Computed values

Task: estimate the PBEsol result for In2H2I3Br (space group Fmm2).
Answer: CBM effective mass 0.21 m_0

Task: estimate the LDA+SOC result for Na2SrSnS4 (space group I-42m).
Answer: CBM effective mass 0.28 m_0

Task: estimate the TASK result for Zn2Ga3InO8 (space group R-3m).
Answer: CBM effective mass 0.28 m_0

Q: What does HSE06 give for AlB2P2Sb (space group P3m1)?
A: The CBM effective mass is 0.35 m_0.

Q: What does optPBE-vdW give for Cu2Al2SeS3 (space group Pm)?
A: The CBM effective mass is 0.60 m_0.

Q: What does vdW-DF-cx give for InGaAlSb3 (space group Cm) (remark: doubtful: the gap is so narrow that the bands may be inverted)?
A: The CBM effective mass is 0.02 m_0.

Task: estimate the PBEsol result for Ba2AsTaO6 (space group Fm-3m).
Answer: CBM effective mass 0.67 m_0

Task: estimate the r²SCAN result for Sc4InN5 (space group Immm).
Answer: CBM effective mass 0.34 m_0

Task: estimate the LDA result for Rb2SF4Br2 (space group I4/mmm) (remark: doubtful).
Answer: CBM effective mass 0.25 m_0

Task: estimate the r2SCAN+D3(BJ) result for Li2CS3 (space group P21/m) (remark: doubtful).
Answer: CBM effective mass 1.12 m_0

Q: What does r2SCAN+D3(BJ) give for SbAsOS2 (space group Cmc21)?
A: The CBM effective mass is 0.51 m_0.

Q: What does r2SCAN+rVV10 give for HfSe2Br2 (space group C2/m)?
A: The CBM effective mass is 0.63 m_0.

Task: estimate the PBEsol result for ZnGa2S2Te2 (space group P1).
Answer: CBM effective mass 0.16 m_0

Task: estimate the LDA result for Ga4SeS3 (space group Cm).
Answer: CBM effective mass 0.16 m_0

Task: estimate the PBEsol result for BaAl2PbO6 (space group R-3).
Answer: CBM effective mass 0.47 m_0

Task: estimate the r²SCAN result for Sc2S2O6ClF (space group Pm) (remark: doubtful).
Answer: CBM effective mass 1.99 m_0

Task: estimate the PBEsol result for LiZrPdAl (space group F-43m).
Answer: CBM effective mass 1.06 m_0

Task: estimate the PBEsol result for LiTlHfF6 (space group P312).
Answer: CBM effective mass 0.96 m_0

Task: estimate the PBEsol result for NaAg2BiBr6 (space group R3).
Answer: CBM effective mass 1.25 m_0

Task: estimate the AK13 result for AgCuIn2Se2S2 (space group P1).
Answer: CBM effective mass 0.18 m_0

Q: What does AK13 give for TlHSe (space group Pm)?
A: The CBM effective mass is 0.51 m_0.

Task: estimate the MS-PBEl result for CaOsO4 (space group I41/a).
Answer: CBM effective mass 2.03 m_0

Task: estimate the PBEsol result for RbCs2K2F5 (space group C2/m).
Answer: CBM effective mass 0.46 m_0

Task: estimate the r2SCAN+D3(BJ) result for Ir4S3OCl4 (space group P3m1) (remark: doubtful).
Answer: CBM effective mass 1.62 m_0